Within MACE-MPA-0 (machine-learned potential), the (001) surface of HfNbO4 in P21/c (5.3 Å film) is found to have a surface energy of 0.90 J/m².
trigonal Al₂NP(112̄0) surface in P3m1, trigonal (3.5 Å thick) was studied in GGA-PBEsol, where its surface energy equals 0.51 J/m².
The (001) surface of Nb3CN2 in Immm (18.8 Å film) was studied in GGA-PBEsol, where its surface energy equals 2.11 J/m².
marcasite-type As₂Ni(100) surface (11.7 Å thick) was studied in GGA-PBE, where its surface energy equals 1.19 J/m².
The (11-20) surface of wurtzite InN in P63mc (10.7 Å film) was studied in r²SCAN, where its surface energy equals 1.53 J/m².
Within GGA-PBEsol, zinc-blende AsB(110) surface (15.3 Å thick) (remark: doubtful: it includes the strain energy of another functional's geometry) is found to have a surface energy of 1.67 J/m².
rhombohedral ordered PbTe₀.₅S₀.₅(112̄0) surface in R3̄m, rhombohedral (4.4 Å thick) was studied in LDA (remark: doubtful: it includes the strain energy of another functional's geometry), where its surface energy equals 0.30 J/m².
tetragonal NbP(110) surface in I4₁md, tetragonal (8.2 Å thick) was studied in r2SCAN+rVV10 (remark: doubtful: it includes the strain energy of another functional's geometry), where its surface energy equals 2.49 J/m².
Within PBE+D3(BJ), tetragonal Ga₂S₄Zn(101) surface in I4̄2m, tetragonal (4.6 Å thick) (remark: doubtful: it includes the strain energy of another functional's geometry) is found to have a surface energy of 0.81 J/m².
Within WC, monoclinic Mo₃Nb₂(110) surface in C2/m, monoclinic (12.7 Å thick) (remark: doubtful: it includes the strain energy of another functional's geometry) is found to have a surface energy of 3.15 J/m².
Within GGA-PBE, fluorite CdF₂(110) surface in Fm3̄m, cubic (5.6 Å thick) is found to have a surface energy of 0.71 J/m².
Within CHGNet 0.3.0 (machine-learned potential), B2 CoTi(110) surface (10.5 Å thick) is found to have a surface energy of 1.19 J/m².
Within GGA-PBEsol, orthorhombic Ge₂N₂O(010) surface in Cmc2₁, orthorhombic (5.8 Å thick) (remark: doubtful: it includes the strain energy of another functional's geometry) is found to have a surface energy of 1.57 J/m².
monoclinic ordered W₀.₅Mo₀.₅Si₂(100) surface in C2/m, monoclinic (8.1 Å thick) was studied in PET-MAD-S 1.6 (machine-learned potential), where its surface energy equals 2.44 J/m².
The (010) surface of InGaAl2N4 in Cm (4.8 Å film) was studied in GGA-PBEsol, where its surface energy equals 1.92 J/m².
Within PET-MAD-S 1.6 (machine-learned potential), rhombohedral AsGaInN(112̄0) surface in R3m, rhombohedral (3.7 Å thick) is found to have a surface energy of 0.00 J/m².
CaF2-type CoSi₂(111) surface (15.5 Å thick) was studied in LDA (remark: doubtful: it includes the strain energy of another functional's geometry), where its surface energy equals 1.76 J/m².
tetragonal HfN₃NbZr(110) surface in I4mm, tetragonal (4.5 Å thick) was studied in PW91 (remark: doubtful: it includes the strain energy of another functional's geometry), where its surface energy equals 1.32 J/m².
Within PBE+D4, rhombohedral ordered CdS₀.₅Se₀.₅(112̄0) surface in R3̄m, rhombohedral (7.9 Å thick) (remark: doubtful: it includes the strain energy of another functional's geometry) is found to have a surface energy of 0.71 J/m².
Within GGA-PBE, antifluorite Mg₂Si(110) surface (11.2 Å thick) (remark: doubtful: it includes the strain energy of another functional's geometry) is found to have a surface energy of 0.82 J/m².
Within r²SCAN, theta-NTa(112̄0) surface in P6̄m2, hexagonal (8.8 Å thick) is found to have a surface energy of 3.46 J/m².
Within GGA-PBEsol, the (11-20) surface of GaAlNAs in P3m1 (3.5 Å film) is found to have a surface energy of 0.21 J/m².
The (11-20) surface of CoAgSi4 in R-3m (5.7 Å film) was studied in GGA-PBEsol, where its surface energy equals 1.24 J/m².
The (110) surface of rock-salt RbH in Fm-3m (8.4 Å film) was studied in PBE+D3(BJ) (remark: doubtful: it includes the strain energy of another functional's geometry), where its surface energy equals 0.35 J/m².
Within r²SCAN, orthorhombic Cu₄Pt(001) surface in Immm, orthorhombic (13.0 Å thick) is found to have a surface energy of 1.95 J/m².
hexagonal NaSbSn(101̄0) surface in P6₃mc, hexagonal (14.9 Å thick) was studied in GGA-PBE (remark: doubtful: it includes the strain energy of another functional's geometry), where its surface energy equals 0.52 J/m².
monoclinic AlCu(001) surface in C2/m, monoclinic (4.3 Å thick) was studied in EAM (force field), where its surface energy equals 1.44 J/m².
orthorhombic ordered AlP₀.₅As₀.₅(110) surface in Pmn2₁, orthorhombic (13.6 Å thick) was studied in GGA-PBE (remark: doubtful: it includes the strain energy of another functional's geometry), where its surface energy equals 0.75 J/m².
orthorhombic GeO₄Zr(010) surface in Cmmm, orthorhombic (16.7 Å thick) was studied in GGA-PBE (remark: doubtful: it includes the strain energy of another functional's geometry), where its surface energy equals 1.01 J/m².
Within GGA-PBE, the (100) surface of Ta4WC5 in I4/m (14.1 Å film) is found to have a surface energy of 1.91 J/m².
rhombohedral ordered Zr₀.₅Ti₀.₅N(112̄0) surface in R3̄m, rhombohedral (4.7 Å thick) was studied in GGA-PBE, where its surface energy equals 2.65 J/m².
trigonal Cd₂IP(112̄0) surface in P3m1, trigonal (10.9 Å thick) was studied in GGA-PBEsol, where its surface energy equals 0.26 J/m².